First-principles data

AgNO₂ (Imm2), uniaxial strain ∥ [100]: -1.2%; rVV10; electron effective mass 1.68 m_e
Sc2GaN3 (Cm); DFT (PBEsol); electron effective mass 0.62 m_e
PbGe₂SiS₅ (Cm); DFT (PBE); electron effective mass 0.53 m_e
NbCl₂Br₂ (Cm); DFT (PBE); electron effective mass 1.62 m_e
HfSn3O8 (C2/m); DFT (PBE); electron effective mass 0.27 m_e
ZnCdGa₄Se₈ (C2); DFT (PBE); electron effective mass 0.14 m_e
GaAl₃N₄ (Cm), -1% biaxial strain parallel to (001); r2SCAN meta-GGA; electron effective mass 0.29 m_e
BaBeTe2 (R-3m); revPBE; electron effective mass 0.33 m_e
AlInN₂ (Cm); DFT (PBEsol) (remark: doubtful); electron effective mass 0.19 m_e
InGa₃P₄ (R3m), +2.4% biaxial strain parallel to (112̄0); r2SCAN+rVV10; electron effective mass 0.11 m_e
PbGe3Se4 (Pm), +1.5% biaxial strain in the (001) plane; rev-vdW-DF2 (remark: doubtful); electron effective mass 0.30 m_e
Ga₂GeSiO₇ (Cm); DFT (PBEsol); electron effective mass 0.32 m_e